Calculated properties

We ran r²SCAN on Na₄TaSb₃O₁₂ (P-1, No. 2) and found that its volume is 11.4 Å³ per atom.

We ran GGA-PBE on FePtPd₂Ni₂ (C2, No. 5) and found that its net moment is 0.89 μB per atom.

When Y2TaNbO8 (P1) is calculated with r²SCAN+rVV10, the energy of formation is -3.48 eV per atom.

When a (1 1 0)-oriented zinc-blende CdS surface (18.8 Å film) is calculated with PBE0@PBE, the calculated band gap is 2.86 eV. Measurements on bulk CdS (sphalerite, F-43m) find a band gap of 2.42 eV (298 K).

When an isolated sheet of WMoTe₄ (C2/m, No. 12) (1 layer) is calculated with optB88-vdW, the ionization potential is 4.87 eV.

When a (1 0 0)-oriented NbWSi₄ surface (Cmmm, No. 65) (9.1 Å film) is calculated with vdW-DF-cx, the density of states within about 0.2 eV of the Fermi level is 0.552 states/eV per atom.

When the (010) surface of SnS (Pnma) (4.0 Å film) is calculated with LDA, the ionization potential is 5.36 eV. Experiment gives SnS (Pnma) an ionisation energy of 4.71 eV (single crystal, 300 K, XPS).

We ran GGA-PBEsol on a neutral Sr antisite on the Ti site (Sr_Ti) in cubic SrTiO₃ (40-atom cell) and found that its mean outward shift of the defect site's first shell of neighbours is 0.158 Å and its largest shift of a host atom is 0.158 Å.

When the (001) surface of Ge2Si3 (C2/m) (10.6 Å film, hydrogen-capped) is calculated with GGA-PBE, the ionization potential is 4.74 eV.

When a substitutional K impurity at the Ba site (K_Ba) (site 1 of 2) in Ba₃HfTi₂O₉ (Pmm2, No. 25) (1 in 6) is calculated with GGA-PBE (remark: doubtful: the moment doesn't fit the electron count, so bands are partly filled on this k-mesh), the net spin moment of the cell is 0.627 μB and the largest spin moment on one atom is 0.093 μB.

When Zr₂NiZnAl₂ (C2/m, No. 12) is calculated with PET-OMat-S (machine-learned potential), the energy of formation is -0.44 eV per atom.

When the (110) surface of Pb5SSe4 (I4/mmm) (12.1 Å film) is calculated with RPBE, the electron affinity is 3.25 eV.

When an isolated sheet of CrSiTe₃ is calculated with WC (remark: doubtful: it includes the strain energy of another functional's geometry), the energy of formation is -0.11 eV per atom.

When Ba₂SrPbTi₄O₁₂ (Cm, No. 8) is calculated with GGA-PBE, the mean electron mass is 0.84 electron masses.

When HfTiAs₂Br₂ (Pm, No. 6) is calculated with LDA, the hole mass (harmonic mean over directions) is 1.475 m_e.

We ran PET-OMat-S (machine-learned potential) on ScHf₃N (Cmcm, No. 63) and found that its energy of formation is -0.71 eV per atom.

When a neutral Sn vacancy (site 3 of 3) in Sn3SiGe4 (P3m1) (32-atom cell) is calculated with GGA-PBE, the density of states within about 0.4 eV of the Fermi level is 0.270 states/eV per atom.

When a (0 0 1)-oriented Nb₂W surface (Fmmm, No. 69) (13.7 Å film) is calculated with GGA-PBEsol, the surface energy is 2.39 J/m².

We ran GGA-PBEsol on Si substituting for In (next to 4 Sb) in In2AlAsSb2 (P3m1) (25% Si) and found that its lattice constant a is 4.412 Å, its lattice constant c is 10.54 Å, its mean distance from the doped site to its 4 nearest neighbours is 2.618 Å and its change in volume per atom is -2.932 %.

When ScAl₄InN₆ (Cm, No. 8) is calculated with GGA-PBE, the energy of formation is -0.92 eV per atom.

We ran PBEsol+U on V substituting for W in SrWO4 (I41/amd) (12.5% V) and found that its net spin moment of the cell is 1 μB and its largest spin moment on one atom is 0.255 μB.

We ran GFN1-xTB (tight binding) on a substitutional Sb impurity at the Se site (Sb_Se) (next to 3 Nb) in NbWS₂Se₂ (P3m1, No. 156) (12.5% Sb) and found that its density of states within about 0.4 eV of the Fermi level is 0.573 states/eV per atom.

When a neutral As antisite on the Ga site (As_Ga) in InGaNAs (R3m, No. 160) (28-atom cell) is calculated with GGA-PBE, the largest shift of a host atom is 0.066 Å.

We ran GGA-PBEsol on RuCoGeSi (P2₁, No. 4) and found that its volume is 12.6 Å³ per atom.